Task: estimate the DFT-PBEsol result for YScN2 [C2/m] (-3% uniaxial strain along [010]).
Answer: volume 12.5 Å³/atom